First-principles data

| formula | symmetry | case | theory | remark | directional harmonic mean hole mass ⟨1/m_h*⟩⁻¹ [m₀] |
|---|---|---|---|---|---|
| BaSrLa2CoTe2O12 | R3, no. 146 | - | r2SCAN+rVV10 | doubtful | 7.558 |
| LuAgMo2O8 | P-3m1, no. 164 | pressure: 20 GPa | r²SCAN | - | 2.645 |
| Na3VTe4 | I-43m | - | r2SCAN+D3(BJ)-ATM | - | 0.323 |
| LaSc3S6 | Imm2, no. 44 | - | r²SCAN | - | 0.626 |
| Sr2Bi2O7 | C2/m | - | r²SCAN | doubtful | 2.760 |
| montroydite (HgO) | - | -2.4% [010] uniaxial strain | LDA | doubtful | 1.185 |
| Pb3Zn4S5Se2 | R3m | - | r²SCAN | - | 2.179 |
| Hf2Ni2AlAs | I-42d, no. 122 | - | HSE06 | doubtful | 0.491 |